Calculations on the (100) tetragonal CaCu4Sn2 surface (I4/mcm, no. 140) with RPBE yield an energy of oxygen adsorption with the revised Perdew–Burke–Ernzerhof (RPBE) functional of -0.10 eV, a ΔE_ads(CO) at the RPBE level of -0.51 eV and a difference in adsorption energy (O minus CO) calculated with the RPBE functional of 0.41 eV.